Q: What does PBEsol give for ZrTiNbN₃ (Imm2)?
A: The ΔE_f is -1.7 eV per atom.

Q: What does PBEsol give for a neutral N vacancy (next to 6 Sc) in Sc₃AlN₄ (P4/mmm) (32-atom supercell)?
A: The average outward displacement of the defect's nearest neighbors is 0.053 angstrom and the largest atomic shift in the host crystal is 0.059 angstrom.

Q: What does HSE06 give for a neutral Se vacancy (site 2 of 3) in a sheet of Sb₄SSe₅ (20-atom supercell)?
A: The conduction band minimum below the vacuum level is 4.5 eV.

Task: estimate the PBEsol result for the (100) surface of Cd2ZnSe3 (I-4m2) (8.5 Å film) (remark: doubtful: it includes the strain energy of another functional's geometry).
Answer: specific surface energy 0.3 J/m2

Task: estimate the LDA result for a neutral Si vacancy (5-fold site) in β-CeIr₂Si₂ (30-atom supercell) (remark: doubtful).
Answer: total magnetization of the cell 0.000 Bohr magnetons

Task: estimate the GFN1-xTB (tight binding) result for P replacing Si (site 7 of 13) in Ge₃Si₁₃ (Cm) (3.85% P-doped).
Answer: theoretical largest gap near E_F 0.202 eV and theoretical E_gap (HOMO-LUMO) 0.000 eV

Q: What does LDA give for the (100) surface of AlB2N3 (Imm2) (8.2 Å film) (remark: doubtful: it includes the strain energy of another functional's geometry)?
A: The specific surface energy is 2.1 J/m2.

Q: What does PBE give for Mg2HfZrO6 (R3)?
A: The transverse sound velocity v_t of the polycrystalline aggregate is 3.530 km/s and the Debye temperature (elastic) is 515.2 K.

Q: What does PBEsol give for Ge replacing P in AlPS₄ (I4̄) (20% Ge-doped) (remark: doubtful: the moment doesn't fit the electron count, so bands are partly filled on this k-mesh)?
A: The theoretical largest gap near E_F is 2.129 eV and the theoretical E_gap (HOMO-LUMO) is 0.000 eV.

Q: What does r2SCAN give for a neutral native In interstitial in ScInSi₂O₇ (C2) (33-site supercell, all Δμ = 0 relative to the elemental phases) (remark: doubtful)?
A: The E_f is 4.6 eV.

Q: What does r2SCAN give for cubic BaSnO₃?
A: The Hill shear modulus is 102.6 GPa, the Young's modulus (Voigt–Reuss–Hill average) is 253.2 GPa, the C11 is 293.8 GPa, the C12 is 90.59 GPa, the C44 is 103.3 GPa and the Hill-averaged Poisson ratio is 0.234.
Experiment gives it a shear modulus of 99.9 GPa (cubic, ceramic), a Young's modulus of 244 GPa (cubic, ceramic, 298 K, about 95% dense) and a Poisson's ratio of 0.22 (ceramic, 298 K, 95% dense, derived from measured E and G).

Task: estimate the MACE-MPA-0+D3(BJ) (machine-learned potential) result for Au2WS4 (P-42m).
Answer: Hill shear modulus 15.85 GPa, Young's modulus (Voigt–Reuss–Hill average) 40.93 GPa, C11 104.5 GPa, C12 31.33 GPa, C13 14.97 GPa and C33 28.02 GPa

Task: estimate the PBEsol result for the (001) HfZrO₄ surface (P2₁/c) (d_slab = 8.0 Å).
Answer: specific surface energy 1.5 J/m2

Q: What does optB88-vdW give for a thin film exposing the (101) face of BaCu₂As₂ (about 8 Å thick, orientation given in the ordered crystal's axes, with phosphorus in place of the outermost arsenic)?
A: The vacuum work function is 4.5 eV.

Q: What does GFN1-xTB (tight binding) give for InGa₄As₂P₃ (P1)?
A: The longitudinal sound speed in the polycrystalline material is 4.969 km/s, the transverse sound velocity v_t of the polycrystalline aggregate is 2.723 km/s and the Debye temperature (elastic) is 316.2 K.

Task: estimate the PBEsol result for Bi replacing Ge in KAlGeO₄ (P31c) (1 out of 6) (remark: doubtful).
Answer: energy of substitution 4.0 eV

Q: What does PBE give for MgCdCr4Se8 (F-43m)?
A: The magnetic moment is 0.9 μB per atom.

Task: estimate the r2SCAN+D3(BJ)-ATM result for Sb replacing Te in a sheet of Y₂Te₂Se (1 out of 14).
Answer: vacuum work function 5.7 eV

Q: What does PET-OMat-S (machine-learned potential) give for IrPd₂Ni₃Si₃ (Amm2)?
A: The transverse sound velocity v_t of the polycrystalline aggregate is 2.668 km/s and the Debye temperature (elastic) is 382.8 K.

Task: estimate the LDA result for the (010) Ge₅SSe₂Te₂ surface (Cm) (d_slab = 4.0 Å).
Answer: E_vac − E_VBM 5.1 eV

Task: estimate the PBEsol result for the (10-11) surface of SiC2 (P-3m1) (11.9 Å film).
Answer: vacuum work function 4.5 eV

Q: What does LDA give for the (11-20) surface of Si4C (R3m) (3.5 Å film) (remark: doubtful: it includes the strain energy of another functional's geometry)?
A: The specific surface energy is 0.8 J/m2.

Q: What does PBEsol give for ScAl3O6 (Cm)?
A: The mass per unit volume is 3.828 g/cm^3, the mean nearest-neighbour (NN) spacing is 1.867 angstrom, the cell length a is 10.78 angstrom, the lattice parameter b is 2.925 angstrom, the lattice parameter c is 6.343 angstrom and the lattice angle β of the conventional cell is 105.8 degrees.

Task: estimate the rev-vdW-DF2 result for neutral antisite Pt on the Se sublattice (next to 2 Pd and 1 Se) in PtPdSe₂S₂ (P1̄) (24-site supercell, all Δμ = 0 relative to the elemental phases).
Answer: E_f 1.5 eV

Q: What does r2SCAN give for MoTaO4 (P-421m) (remark: doubtful: it includes the strain energy of another functional's geometry)?
A: The ΔE_f is -2.5 eV per atom.

Task: estimate the PBE result for a neutral Pd vacancy (site 2 of 2) in PtPd₃Ni₂Si₃ (Amm2) (36-atom supercell).
Answer: DOS within ~0.4 eV of E_F 0.254 states/eV per atom

Q: What does PBE0@PBE give for the (110) zinc-blende GaN surface (d_slab = 7.9 Å)?
A: The theoretical band gap is 3.5 eV.
As measured, bulk GaN (zincblende, F-43m) has a band gap of 3.3 eV (0 K, direct).

Task: estimate the LAK result for Ge substituting for In in InAlPAs (R3m) (1 in 7) (remark: doubtful: it includes the strain energy of another functional's geometry).
Answer: energy of substitution 1.5 eV

Task: estimate the PET-OMat-S (machine-learned potential) result for the (100) LiIr₃ surface (Imm2) (d_slab = 4.0 Å).
Answer: specific surface energy 2.5 J/m2

Task: estimate the PBE result for the (101̄0) CdSn₂Te₃ surface (P3̄m1) (d_slab = 7.8 Å).
Answer: mean nearest-neighbour (NN) spacing 2.934 angstrom, extent of the slab's atomic coordinates along the surface normal 6.283 angstrom and minimum nearest-neighbour distance 2.826 angstrom

Q: What does r2SCAN+D3(BJ) give for a two-dimensional crystal of W₂Se₃S (Cm) (2-layer slab) (remark: doubtful)?
A: The E_vac − E_VBM is 5.2 eV.

Q: What does PBE give for Mo replacing Ta in TaVC₂ (R3̄m) (1 out of 7)?
A: The DOS within ~0.4 eV of E_F is 0.420 states/eV per atom.